Within PET-MAD-S 1.6 (machine-learned potential), Hf2N2S (Immm) is found to have a volume of 16.6 Å³ per atom.